Within HSE06 on r2SCAN geometries, an O atom (bonded to 3 In; 2.89 Å from the defect) at interstitial H (charge -1; as a hydroxyl; nearest metals Ga at 2.5 Å, In at 2.6 Å, Ga at 2.8 Å, In at 3.2 Å and In at 3.3 Å) in amorphous In-Ga oxide (In:Ga = 1:1) (remark: such values missed their lab check; a learned potential made the glass; metals trap two of the electrons, and in HSE06 such forms are almost never as stable as charge +1) is found to have a quadrupole coupling C_Q of ¹⁷O of 4.95 MHz.
Mo(110) with adsorbed SiH3OC(CH3)(CHC(CH3)(O)) was studied in RPBE//rev-vdW-DF2 (remark: the same calculation in rev-vdW-DF2 missed its lab check on binding energies; a lower, chelated state may have been missed; some starts fell apart, so it may be short-lived), where its harmonic free energy of adsorption at 10 Pa (200 °C) equals -0.88 eV, its harmonic free energy of adsorption at 10 Pa (300 °C) equals -0.56 eV and its harmonic free energy of adsorption at 10 Pa (400 °C) equals -0.24 eV.
Mg adatom on free-standing 1L 1H-TaS2 with one top-face S atom exchanged for O (where it lands from below) was studied in rev-vdW-DF2, where its Bader charge of Mg equals 1.60 e, its Hirshfeld moment of Mg equals 0.00 μB, its net spin moment equals 0 μB and its shortest Mg-S distance equals 2.35 Å.
Within scalar-relativistic MP2, an isolated neutral Ar–K atom pair (lowest electronic state found, relative to the separate atoms) (remark: not checked against measurements) is found to have an interaction energy (0.15 Å apart) of 11831.8 eV, an interaction energy (0.2 Å apart) of 6800.6 eV, an interaction energy (0.25 Å apart) of 4358.9 eV, an interaction energy (0.3 Å apart) of 2974.3 eV, an interaction energy (0.35 Å apart) of 2046.7 eV and an interaction energy (0.4 Å apart) of 1456.1 eV.
Within r2SCAN with HSE06 band edges, C(i) in ordered Hf0.5Zr0.5O2 (P-1) (an ordered alloy) (remark: a lower state may be missing; a charge may not be stable) is found to have a zero phonon line (hole capture at charge +1) of 3.35 eV, a relaxation energy (hole capture at charge +1) of 1.50 eV, a mean phonon energy (hole capture at charge +1) of 76 meV, a lower bound on the Huang Rhys factor (hole capture at charge +1) of 19.8, a classical barrier to nonradiative capture (hole capture at charge +1) of 0.57 eV and an emission width at 300 K (hole capture at charge +1) of 0.84 eV.
Within scalar-relativistic CCSD(T), an isolated neutral Cl–Kr atom pair (lowest electronic state found, relative to the separate atoms) (remark: not checked against measurements) is found to have an interaction energy (0.4 Å apart) of 2240.3 eV, an interaction energy (0.45 Å apart) of 1650.3 eV, an interaction energy (0.5 Å apart) of 1205.2 eV, an interaction energy (0.6 Å apart) of 679.3 eV, an interaction energy (0.7 Å apart) of 420.5 eV and an interaction energy (0.8 Å apart) of 277.0 eV.
Within r2SCAN+rVV10, (Al, V) co-doped monoclinic ZrO2 (P21/c) with 9.38% Al and 9.38% V on the cation sites (stress-free, one quasi-random Zr26Al3V3O64 cell) (remark: not checked against measurements) is found to have a shortest edge of the pseudocubic cell of 5.076 Å, a middle edge of the pseudocubic cell of 5.091 Å and a longest edge of the pseudocubic cell of 5.358 Å.
Pt(Si) in alpha-quartz silicon(IV) oxide (P3_221) (net spin 1 μB at charge -1 and 0 μB at charge -2, in a metastable form at charge -2) was studied in DD-r2SCAN, where its transition level above valence band (-1/-2) equals 7.15 eV and its transition level below conduction band (-1/-2) equals 3.43 eV.
Within RPBE//r2SCAN+rVV10, the reaction OH(surface) + 1/2 F2(g) → F(surface) + 1/2 O2(g) + 1/2 H2(g) on hydroxylated bixbyite In2O3 (111) slab, 3.4 bridging OH per nm², 3.4 OH per nm² replaced by F (1.78 nm² cell) (remark: not checked against measurements) is found to have a mean reaction energy (from zero up to this coverage) of -0.71 eV.
Within PBEsol, Pca2_1 ZrO2:(Al,Ga) with 3.12% Al and 3.12% Ga on the cation sublattice and 1.56% charge-compensating V_O on the O sublattice (stress-free, one quasi-random Zr30AlGaO63 cell, single domain, axis 1 the long one and 3 along the polarization as counted from fluorite) (remark: not checked against measurements; functionals disagree widely) is found to have a piezoelectric constant d33 of -3.0 pm/V and a piezoelectric constant d33,f of a clamped film (along c) of -5.41 pm/V.
The etch step *NH + HCl(g) → Cl (on 1 Ti) + *NH-H (HCl splitting its H-Cl bond; once the site has reacted with 1 HCl) on bare TiN(100) (1.16 nm² cell) was studied in r2SCAN+rVV10, where its zero-point correction to the activation barrier (from the adsorbed state) equals -0.05 eV, its zero-point correction to the transition-state energy (relative to the separated reactants) equals 0.00 eV, its zero-point correction to the adsorption energy before reaction equals 0.05 eV and its zero-point correction to the reaction energy (from the separated reactants to the product) equals 0.14 eV.
An O atom (neighbours Ga at 1.87 Å (which has 5 O), Ga at 1.99 Å (5 O), In at 2.08 Å (6 O); 2.54 Å from the defect) at interstitial H (charge -1; as H on metal; nearest metals In at 1.9 Å, In at 1.9 Å, Ga at 2.5 Å, Ga at 2.6 Å and In at 3.2 Å) in amorphous indium-gallium oxide (2:1 In:Ga) was studied in HSE06 on r2SCAN geometries (remark: such values missed their lab check; a learned potential made the glass; usually not the lowest form at this charge; includes a lasting rearrangement of the glass), where its quadrupole coupling C_Q of ¹⁷O equals 5.19 MHz and its field-gradient asymmetry η equals 0.53.
Within r2SCAN+rVV10, the reaction O-H* + O-InMe2* → (O)2InMe* + CH4 (later ligand exchange; following O-H* + InMe3 → O-InMe2* + CH4; the grafted In is bonded to one O and one OH of the surface) on hydroxylated alpha-Al2O3 (0001) surface with 15.3 bridging OH groups per square nanometre (1.37 nm² cell) is found to have a Bader charge of the reacting O atom at the transition state of -1.49 e, a Bader charge of the reacting H atom at the transition state of 0.51 e, a Bader charge of the reacting In atom at the transition state of 1.70 e and a Bader charge of the reacting C atom at the transition state of -0.45 e.
Within PBEsol on r2SCAN+rVV10 geometries, a shorted capacitor of tetragonal (P4mm) BaTiO3 (001) between Fe(001) electrodes (17 cation planes thick, ending in BaO, bcc Fe strained to fit the film, abrupt single-domain model) (remark: not checked against measurements; sensitive to the k-mesh; carriers spilled into the film in r2SCAN+rVV10, so barriers and fields reflect a pinned band edge, not the interface) is found to have an out-of-plane electric field in the film (negative if it opposes the polarization) of -0.1 MV/cm.
Within r2SCAN+rVV10, HfO2 in the antipolar Pbca phase with Sn substituting on 3.12% of cation sites and uncompensated V_O on 3.12% of O sites (stress-free, one quasi-random Hf31SnO62 cell) is found to have an effective coordination number of Sn of 3.8, a mean bond length of Sn of 2.363 Å, an effective coordination number of Hf of 6.7, a mean bond length of Hf of 2.131 Å, an effective coordination number of O of 3.4 and a mean bond length of O of 2.130 Å.
Within HSE06 on r2SCAN geometries, an O atom (bonded to 1 Ga and 2 Zn; 2.79 Å from the defect) at an O vacancy (charge 0; the missing O was bonded to 2 In and 2 Zn; nearest metals Zn at 1.7 Å, In at 1.7 Å, In at 2.3 Å, Zn at 3.0 Å and Ga at 3.5 Å) in non-crystalline In–Ga–Zn oxide with [In]:[Ga]:[Zn] = 1:1:2 (remark: such values missed their lab check; a learned potential made the glass; the structure isn't a minimum in HSE06) is found to have a quadrupole coupling C_Q of ¹⁷O of 4.88 MHz.
Within LC-ωPBE-D3(BJ)/SMD//B3LYP-D4 with no outer waters and a literature proton hydration energy, the loss of H⁺ from C3H4N2 to give C3H3N2⁻ in water (ligand, in any protonation state: pyrazole) (remark: the same calculation in ωB97M-V/SMD missed its lab check; the method's mean absolute error on like measurements is 3.8 log units) is found to have a pKa at 25 °C of 22.3.
a free-standing (001) slab of tetragonal (P42/nmc) HfO2 with 5 cation layers (indexed on a 3.6 × 3.6 × 5.2 Å cell, bare) was studied in r2SCAN on r2SCAN+rVV10 geometries (remark: not checked against measurements), where its energy of the crystal that it was cut from relative to the bulk monoclinic (P21/c) phase equals 147.5 meV per cation.
Within ωB97M-V//ωB97X-D3(BJ), gaseous GaMe2(SH) (name: dimethyl(sulfanyl)gallium) is found to have a S 3p share of the orbital emptied by vertical ionization of 92 %, a Ga 4p share of the orbital emptied by vertical ionization of 6 % and a root-mean-square radius of the orbital emptied by vertical ionization of 1.4 Å.
substitutional S on the Al sublattice at the Σ3 (112)/[1-10] STGB in L1_2 Al3Sc (one solute atom per 1.64 nm²) was studied in RPBE (remark: not checked against measurements; the cut leaves faces that lie above the crystal's plain ones), where its Rice-Wang change in the work of separation per solute atom (negative if embrittling) (solute at its most stable site on either fracture surface) equals -1.54 eV.
Within r2SCAN-D4//ωB97X-D3(BJ), the gas-phase dissociation Ti(OMe)2 → Ti(OMe) + OCH3 (remark: not checked against measurements; a ground state's spin is unsure) is found to have a bond dissociation energy at 0 K of 4.84 eV.
Within RPBE ΔSCF on r2SCAN+rVV10 geometries, a surface Co atom (bonded to 9 Co, and to 2 C of the adsorbate; 0.1 Å above the adsorbate-free surface's top heavy atom) beside intact adsorbed aniline on bare Co(0001) (coverage 1.19 per nm²) (remark: its lab check passed, but had no case like this; its calibration, in a metal, may not carry over; about the mean of a spin-split line) is found to have a core-level Co 2p3/2 binding energy (from the Fermi level, calibrated to one measured line) of 778.17 eV.
The reaction Zn-O + H2O → Zn-OH + H-O of one molecule with one Zn-O bond in amorphous InGaZnO4 (at one 1.97 Å bond picked for a low transition state, with the attacked Zn bonded to 4 O, and the leaving O to 2 Zn and 2 In at angles of 84°, 113° and 166° to the bond) was studied in r2SCAN+rVV10 (remark: a learned potential made the glass; the attacked bond doesn't fully break), where its calculated gap of the cell at Γ (at the transition state) equals 1.42 eV and its calculated gap of the cell at Γ (in the product) equals 1.40 eV.
a bilayer of MoSSe (Se-Mo-S from the bottom) on MoSSe (S-Mo-Se from the bottom) midway between AbA BcB and AbA CaC stacking (sites lettered from the bottom, anions in capitals, doped by two symmetric gates, carriers at 300 K, atoms held fixed) was studied in rev-vdW-DF2 with spin-orbit coupling (remark: not checked against measurements), where its electronic free energy relative to AbA BcB stacking with 3×10¹³ holes per cm² equals 15.67 meV per unit cell, its electronic free energy relative to AbA BcB stacking with 1×10¹³ holes per cm² equals 15.43 meV per unit cell, its electronic free energy relative to AbA BcB stacking with 0.3×10¹³ holes per cm² equals 15.28 meV per unit cell, its electronic free energy relative to AbA BcB stacking with no carriers equals 15.20 meV per unit cell, its electronic free energy relative to AbA BcB stacking with 0.3×10¹³ electrons per cm² equals 15.21 meV per unit cell and its electronic free energy relative to AbA BcB stacking with 1×10¹³ electrons per cm² equals 15.20 meV per unit cell.